Computed values

Q: What does PET-OMat-S (machine-learned potential) give for intermetallic Cu7Al3 (space group C2/m)?
A: The bulk modulus is 128 GPa.

Q: What does DFT-LDA give for the (100) surface of Ca2AsH (space group P4/nmm) (8.7 Å film)?
A: The ionization energy is 3.21 eV.

Task: estimate the DFT (r2SCAN) result for the cesium indium fluoride CsInF3 (space group R-3).
Answer: calculated widest gap near the Fermi level 3.403 eV and calculated gap between filled and empty levels 3.403 eV

Q: What does r²SCAN+rVV10 give for the titanium vanadium oxide Ti2VO5 (space group C2/c)?
A: The calculated gap between filled and empty levels is 0.000 eV.

Q: What does HSEsol give for the (1 1 0) intermetallic Ta3VW4 surface (space group P4/mmm) (11.2 Å film) (remark: doubtful)?
A: The density of states within about 0.2 eV of the Fermi level is 0.692 states/eV per atom.

Q: What does DFT (r2SCAN) give for Cu-site Mn (MnCu) in stannite-type copper zinc tin sulphide (1 in 8) (remark: doubtful: the moment doesn't fit the electron count, so bands are partly filled on this k-mesh)?
A: The net spin moment of the cell is 4.668 μB and the largest spin moment on one atom is 4.273 μB.

Task: estimate the PBEsol+DMFT result for Rh3CuAl2 (space group P4/mmm).
Answer: largest lasting moment of a d shell in the paramagnet 0.072 μB, largest instantaneous moment of a d shell 1.140 μB and mass enhancement of the quasiparticles 1.116

Task: estimate the r²SCAN+SOC result for the (1 0 0) surface plane of lanthanum rhodium palladium phosphide LaRhPdP2 (space group P4/nmm) (4.2 Å film).
Answer: density of states within about 0.2 eV of the Fermi level 0.800 states/eV per atom

Q: What does DFT (r2SCAN) give for Ag-site In (InAg) in intermetallic MgLaAg2 (space group P6_3/mmc) (1 in 16)?
A: The lattice constant a is 4.878 Å, the lattice constant c is 9.402 Å, the mean distance from the doped site to its 11 nearest neighbours is 3.170 Å and the change in volume per atom is 0.791 %.

Task: estimate the DFT (PBEsol) result for Lu2Cu2SrPbSe6 (space group Amm2).
Answer: density 7.592 g/cm³, mean distance to the nearest neighbour 2.597 Å, lattice constant a 10.28 Å, lattice constant b 3.977 Å, lattice constant c 13.33 Å and mean distance from Pb to its 6 nearest neighbours 3.100 Å

Task: estimate the r²SCAN+D3(BJ)+SOC result for germanium-I.
Answer: calculated widest gap near the Fermi level 0.385 eV and calculated gap between filled and empty levels 0.385 eV

Task: estimate the DFT (r2SCAN) result for Sr4Zn8SnGeSi6 (space group I-42m).
Answer: energy of formation -0.33 eV/atom

Q: What does r²SCAN+rVV10 give for neutral C at an interstitial site (C_{i}) in intermetallic Pd6CuGa (space group P4/mmm) (32-atom cell, from the pure elements)?
A: The defect formation energy is 1.74 eV.

Q: What does DFT (r2SCAN) give for intermetallic MnCo2Sn (space group P4/mmm)?
A: The density of states within about 0.4 eV of the Fermi level is 0.733 states/eV per atom, the spin polarisation near the Fermi level is -11.47 % and the largest spin moment on one atom is 3.486 μB.
As measured, MnCo2Sn (L2_1, Fm-3m) has an ordered moment of 3.6 μB (for Mn).

Q: What does DFT (r2SCAN) give for a neutral Pb antisite on the Se site (PbSe) (next to 6 Pb) in Pb4SnS3Se2 (space group Imm2) (30-atom cell, from the pure elements)?
A: The defect formation energy is 3.17 eV.

Task: estimate the r²SCAN+rVV10 result for intermetallic Ca2PdAl3 (space group P6_3/mmc).
Answer: density of states within about 0.4 eV of the Fermi level 0.377 states/eV per atom

Q: What does hybrid DFT (HSE06) give for the (0 1 0) surface plane of indium gallium aluminum antimonide InGa3AlSb5 (space group Cm) (4.4 Å film)?
A: The calculated band gap is 1.64 eV.

Q: What does DFT (r2SCAN) give for W substituting for Zr in monoclinic ZrO2 (space group P21/c) (1 in 8)?
A: The net spin moment of the cell is 2 μB.

Q: What does hybrid DFT (HSE06) give for the (1 1 0) Ba2PoMnO6 surface (space group Fm-3m) (11.6 Å film) (remark: not the ground state; doubtful: it includes the strain energy of another functional's geometry)?
A: The surface energy is 0.98 J/m2.

Task: estimate the hybrid DFT (HSE06) result for the (0 1 0) surface plane of potassium tin telluride K2Sn3Te5 (space group C2/m) (9.0 Å film).
Answer: calculated band gap 0.56 eV

Task: estimate the DFT (r2SCAN) result for intermetallic MnFe4PtNi2 (space group Cm).
Answer: density of states within about 0.2 eV of the Fermi level 0.700 states/eV per atom, spin polarisation near the Fermi level -54.38 % and largest spin moment on one atom 3.602 μB

Q: What does TM give for the (1 0 0) Ba2SbSnP surface (space group P2_1/m) (7.4 Å film) (remark: doubtful: it includes the strain energy of another functional's geometry)?
A: The surface energy is 0.34 J/m2.

Task: estimate the DFT (r2SCAN) result for the lanthanum bismuth telluride La4BiTe7 (space group P-4m2).
Answer: lattice constant a 4.549 Å and lattice constant c 18.86 Å

Q: What does DFT (PBEsol) give for the (1 0 0) intermetallic SrRh2Zn2 surface (space group I4/mmm) (8.5 Å film)?
A: The density of states within about 0.2 eV of the Fermi level is 0.548 states/eV per atom.